Computed values

Sc3TiN4 (No. 221) by PBEsol => transverse speed of sound in a polycrystal 6.228 km/s, elastic Debye temperature 930.3 K
YSc2In2N5 (No. 160) by PET-OMat-S (machine-learned potential) => energy of formation -1.01 eV per atom
KAu4Sn2 (No. 140), sodium incorporated on the potassium sublattice (NaK), 1 in every 4 substituted by PBE (remark: doubtful) => substitution energy 0.28 eV
VMoN2 (No. 187) by optB88-vdW (remark: doubtful: it includes the strain energy of another functional's geometry) => energy of formation -0.98 eV per atom
aluminium nitride (AlN), neutral interstitial lithium atom (Li_{i}), 36-atom supercell, Al-rich conditions by PBEsol => defect formation energy 3.84 eV
CdI2-type hafnium(IV) selenide, sheet, 1L nanosheet by LDA => ionization potential 5.79 eV
Si8Ge7S (No. 8), near pair by PBEsol (remark: doubtful: the reference from which the result counts may be unsound) => interaction energy of the pair (negative for attraction) -0.791 eV
BaSiN2 (Cmce), (001) surface, 7.6 Å film by PBE => surface energy 1.26 J/m²
ordered Hf0.5Zr0.5SSe (No. 164), bismuth incorporated on the hafnium sublattice (BiHf), 1 in every 4 substituted by MS2 => calculated gap between filled and empty levels 0.000 eV
Mg5ZnO6 (No. 38), gold incorporated on the magnesium sublattice (AuMg) (site 3 of 5), 1 in every 20 substituted by PBEsol => net spin moment of the cell 1 μB, largest spin moment on one atom 0.379 μB
ordered W0.75Mo0.25N (No. 156), neutral molybdenum vacancy (VMo), 32-atom supercell, elemental reference states by WC (remark: doubtful: it includes the strain energy of another functional's geometry) => defect formation energy 2.09 eV
ordered SnS1.75Se0.25 (No. 6), nitrogen incorporated on the sulfur sublattice (NS) (site 7 of 7), 1 in every 14 substituted by MACE-MPA-0+D3(BJ) (machine-learned potential) => substitution energy 2.71 eV